[r2SCAN+D3(BJ)-ATM] In3Zn [Pm-3m]: free-carrier plasma energy averaged over all directions = 10.70 eV, product of resistivity and electron mean free path, averaged over directions = 7.301 10⁻¹⁶ Ω m²
[DFT-r2SCAN] YScTe (yttrium scandium telluride) [P4/nmm, #129]: free-carrier plasma energy averaged over all directions = 3.177 eV, ħω_p,ab = 3.357 eV, Drude plasma frequency for light polarized along c = 2.780 eV, product of resistivity and electron mean free path, averaged over directions = 17.24 10⁻¹⁶ Ω m², (ρλ)_ab = 15.91 10⁻¹⁶ Ω m², (ρλ)_c = 20.70 10⁻¹⁶ Ω m²
[DFT-PBEsol] ordered LaAl1.5Ga0.5 [Pmm2, #25]: free-carrier plasma energy averaged over all directions = 3.533 eV, product of resistivity and electron mean free path, averaged over directions = 18.93 10⁻¹⁶ Ω m²
[DFT-PBEsol] rutile-type OsO2, shear strain of +5.4% between the [110] and [001] directions: free-carrier plasma energy averaged over all directions = 3.414 eV, product of resistivity and electron mean free path, averaged over directions = 14.46 10⁻¹⁶ Ω m², strain energy E_s = 10.13 meV/atom, shear stress = 5.670 GPa
[DFT-r2SCAN] CaAuSi (calcium gold silicide) [Pmma, #51]: free-carrier plasma energy averaged over all directions = 4.544 eV, product of resistivity and electron mean free path, averaged over directions = 18.70 10⁻¹⁶ Ω m²
[DFT-r2SCAN] Ti2As3S [P4mm, #99]: free-carrier plasma energy averaged over all directions = 3.823 eV, ħω_p,ab = 4.628 eV, Drude plasma frequency for light polarized along c = 1.012 eV, product of resistivity and electron mean free path, averaged over directions = 24.05 10⁻¹⁶ Ω m², (ρλ)_ab = 16.71 10⁻¹⁶ Ω m², (ρλ)_c = 196.4 10⁻¹⁶ Ω m²
[DFT-r2SCAN] intermetallic Zn3Al [R-3m, #166], fixed Au3Al cell: free-carrier plasma energy averaged over all directions = 9.726 eV, ħω_p,ab = 10.43 eV, Drude plasma frequency for light polarized along c = 8.129 eV, product of resistivity and electron mean free path, averaged over directions = 7.716 10⁻¹⁶ Ω m², (ρλ)_ab = 6.841 10⁻¹⁶ Ω m², (ρλ)_c = 10.37 10⁻¹⁶ Ω m²
[DFT-r2SCAN] YTa2Ge2 (yttrium tantalum germanide) [I4/mmm, #139]: free-carrier plasma energy averaged over all directions = 4.116 eV, ħω_p,ab = 4.725 eV, Drude plasma frequency for light polarized along c = 2.484 eV, product of resistivity and electron mean free path, averaged over directions = 20.19 10⁻¹⁶ Ω m², (ρλ)_ab = 16.18 10⁻¹⁶ Ω m², (ρλ)_c = 39.99 10⁻¹⁶ Ω m²
[DFT-PBEsol] intermetallic SrPd4Ag [F-43m, #216]: free-carrier plasma energy averaged over all directions = 4.181 eV, product of resistivity and electron mean free path, averaged over directions = 13.22 10⁻¹⁶ Ω m², Poisson's ratio (Hill) = 0.347, speed of sound (longitudinal, polycrystalline) = 4.259 km/s, S-wave velocity of the polycrystalline material = 2.061 km/s, Θ_D (elastic) = 263.8 K
[DFT-r2SCAN] intermetallic HfZr2Zn3 [P4/mmm, #123] (remark: doubtful): free-carrier plasma energy averaged over all directions = 1.945 eV, ħω_p,ab = 2.012 eV
[DFT-r2SCAN] Sr2PtZnN (strontium platinum zinc nitride) [P4/mmm, #123], fixed Sr2NiZnN cell: free-carrier plasma energy averaged over all directions = 5.282 eV, ħω_p,ab = 4.375 eV, Drude plasma frequency for light polarized along c = 6.739 eV, product of resistivity and electron mean free path, averaged over directions = 11.59 10⁻¹⁶ Ω m², (ρλ)_ab = 17.63 10⁻¹⁶ Ω m², (ρλ)_c = 6.878 10⁻¹⁶ Ω m²
[DFT-r2SCAN] BaAgAl2Si (barium silver aluminum silicide) [Imm2, #44], fixed BaMgAl2Si cell (remark: doubtful): free-carrier plasma energy averaged over all directions = 3.908 eV, product of resistivity and electron mean free path, averaged over directions = 22.92 10⁻¹⁶ Ω m²